formula & space group & functional & remark & total energy with respect to the Ia$\bar{3}$ structure [meV atom⁻¹] \\
\hline
In$_2$O$_3$ & Pnma & PBEsol+D3 & doubtful: it includes the strain energy of another functional's geometry & 198.5 \\
B-type La$_2$O$_3$ & C2/m & MACE-MPA-0 (machine-learned potential) & - & 32.07 \\